r2SCAN gives YMg₂Sn [P4/mmm] a Fermi-level DOS including spin-orbit effects of 0.32 per eV per atom. r2SCAN gives LiBaScS₃ [Cmcm] a m*_DOS (electrons) of 0.64 mₑ, a N_c at room temperature of 1.3e+19 cm⁻³, an energy distance from the lowest conduction band to the next of 0.46 eV, a hole effective mass m_p* of 0.67 mₑ, a hole density-of-states effective mass of 0.85 mₑ and an effective valence band density of states (300 K) of 2e+19 cm⁻³. r2SCAN gives Li2Sr3Tl [P-3m1] a ΔE_f of -0.20 eV per atom. r2SCAN+rVV10 gives C4HN5 [P21/c] a hole eff. mass (10° from ab-plane normal) of 3.6 mₑ, a m_h* along b of 9.0 mₑ and a hole band mass in a direction inclined at 10° to [100] of 11 mₑ.